4H-CSi (No. 186), substitutional Pd on the Si site, 4H polytype, hexagonal (h) Si site, charge -1, 3 unpaired electrons, no free-carrier scattering, 1e20 defects/cm³ by PBEsol (partly with r²SCAN force constants) + T-matrix and Boltzmann transport (remark: the same calculation in r2SCAN missed its lab check on dopants that give free carriers; the defect's scattering is probably a little low; leaves out scattering by the defect's spin or reorientation; from a small supercell, whose images affect the defect strongly) => average phonon-defect scattering rate at 2 THz 1.5 ns⁻¹, average phonon-defect scattering rate at 3 THz 32 ns⁻¹, average phonon-defect scattering rate at 4 THz 600 ns⁻¹, average phonon-defect scattering rate at 6 THz 54 ns⁻¹, average phonon-defect scattering rate at 8 THz 90 ns⁻¹, average phonon-defect scattering rate at 12 THz 100 ns⁻¹